[LDA] WMo₃S₈ in Pmm2: hole conductivity effective mass (directional harmonic mean) = 0.754 m₀